[LDA] AgNiS2 (P6_3/mmc, No. 194) (remark: doubtful: it includes the strain energy of another functional's geometry): formation enthalpy = -0.33 eV atom⁻¹
[PBEsol] Ba4MgO5 (I4/m, No. 87): formation enthalpy = -2.46 eV atom⁻¹
[TM] Zr5In2Pb (I4/mmm, No. 139) (remark: doubtful: it includes the strain energy of another functional's geometry): formation enthalpy = -0.33 eV atom⁻¹
[PBEsol] Y2O (I4_1/amd, No. 141): formation enthalpy = -2.00 eV atom⁻¹
[HSE06] W4V3 (R-3m, No. 166) (remark: doubtful: it includes the strain energy of another functional's geometry): formation enthalpy = -0.08 eV atom⁻¹
[PET-OMAD-S (machine-learned potential)] PtTaS2Se2 (C2/m, No. 12) (remark: doubtful: it includes the strain energy of another functional's geometry): formation enthalpy = -0.57 eV atom⁻¹
[PET-OMat-S (machine-learned potential)] HfZr2Pt4Ge2Si2 (Immm): formation enthalpy = -0.90 eV atom⁻¹
[PBEsol] calcium digermanide (P4_2/mnm, No. 136): formation enthalpy = 0.11 eV atom⁻¹